DFT results

At the DFT-PBEsol level, CsRbGeBr4 (I4mm) shows an elastic-constant Debye temperature T_D of 141.1 K.
According to PBEsol+D3(BJ), BaMg6Al2 (P4/mmm) has a volume of 24 Å³/atom.